We ran r²SCAN+rVV10 on CdGeSe (P3m1) and found that its electronic DOS in a window of about ±0.2 eV centered on the Fermi energy is 0.317 states/eV per atom and its average v_F is 6.952 10⁵ m/s.